a free-standing (0001) film of 7 cation layers cut from wurtzite (P63mc) AlN, 2×2 cell, with 3 × (OH⁻ added on the positive face and H⁺ added on the negative face), doped with 1 In for Al per 33 Å² cell, dopants in the outermost cation layer at the polarization's positive face / r²SCAN+rVV10 (remark: not checked against measurements) / mean change on doping in the bond vectors of cation layer 7, counted from the polarization's positive face 0.00 Å